Simulation summary

| Compound | Symmetry | Functional | Result |
|---|---|---|---|
| tetragonal ZnRu₂Mo | P4/mmm, no. 123 | r²SCAN | imaginary dielectric function ε2 (interband only) at 0.5 eV 32; imaginary dielectric function ε2 (interband only) at 0.75 eV 34; imaginary dielectric function ε2 (interband only) at 1 eV 36; imaginary dielectric function ε2 (interband only) at 1.25 eV 31; imaginary dielectric function ε2 (interband only) at 1.5 eV 33; imaginary dielectric function ε2 (interband only) at 2 eV 35 |
| orthorhombic RhTa₄C₂ | Cmcm, no. 63 | r²SCAN | imaginary dielectric function ε2 (interband only) at 3 eV 14; imaginary dielectric function ε2 (interband only) at 5 eV 13 |
| LaAu2Al5 | Immm | r²SCAN | imaginary dielectric function ε2 (interband only) at 3 eV 19; imaginary dielectric function ε2 (interband only) at 5 eV 6.1 |
| Ag3In | Pmm2 | r²SCAN | imaginary dielectric function ε2 (interband only) at 0.5 eV 41; imaginary dielectric function ε2 (interband only) at 0.75 eV 19; imaginary dielectric function ε2 (interband only) at 1 eV 21; imaginary dielectric function ε2 (interband only) at 1.25 eV 26; imaginary dielectric function ε2 (interband only) at 1.5 eV 28; imaginary dielectric function ε2 (interband only) at 2 eV 11 |
| tetragonal BiPd₉Mg₂ | P4/mmm, no. 123 | r²SCAN | imaginary dielectric function ε2 (interband only) at 0.5 eV 73; imaginary dielectric function ε2 (interband only) at 0.75 eV 55; imaginary dielectric function ε2 (interband only) at 1 eV 41; imaginary dielectric function ε2 (interband only) at 1.25 eV 35; imaginary dielectric function ε2 (interband only) at 1.5 eV 34; imaginary dielectric function ε2 (interband only) at 2 eV 25 |
| tetragonal Au₃Pd₄Mn | I4/mmm, no. 139 | r²SCAN | imaginary dielectric function ε2 (interband only) at 3 eV 12; imaginary dielectric function ε2 (interband only) at 5 eV 4.9 |
| tetragonal CuPt₆Ta | P4/mmm, no. 123 | r²SCAN | imaginary dielectric function ε2 (interband only) at 0.5 eV 29; imaginary dielectric function ε2 (interband only) at 0.75 eV 38; imaginary dielectric function ε2 (interband only) at 1 eV 46; imaginary dielectric function ε2 (interband only) at 1.25 eV 44; imaginary dielectric function ε2 (interband only) at 1.5 eV 38; imaginary dielectric function ε2 (interband only) at 2 eV 39 |
| orthorhombic Bi₂IrBa | Cmcm, no. 63 | r²SCAN+rVV10 | imaginary dielectric function ε2 (interband only) at 3 eV 8.2; imaginary dielectric function ε2 (interband only) at 5 eV 10 |
| monoclinic GaInIrCa | C2/m, no. 12 | r²SCAN | imaginary dielectric function ε2 (interband only) at 3 eV 12; imaginary dielectric function ε2 (interband only) at 5 eV 5.6 |
| monoclinic RuLa₂Ca | C2/m, no. 12 | r²SCAN | imaginary dielectric function ε2 (interband only) at 3 eV 11; imaginary dielectric function ε2 (interband only) at 5 eV 5.2 |
| hexagonal Ni₆MgSi₆ | P6/mmm, no. 191 | r²SCAN | imaginary dielectric function ε2 (interband only) at 3 eV 12; imaginary dielectric function ε2 (interband only) at 5 eV 15 |
| Hf3Au4Si2 | P-62m | r²SCAN | imaginary dielectric function ε2 (interband only) at 0.5 eV 37; imaginary dielectric function ε2 (interband only) at 0.75 eV 25; imaginary dielectric function ε2 (interband only) at 1 eV 20; imaginary dielectric function ε2 (interband only) at 1.25 eV 19; imaginary dielectric function ε2 (interband only) at 1.5 eV 20; imaginary dielectric function ε2 (interband only) at 2 eV 18 |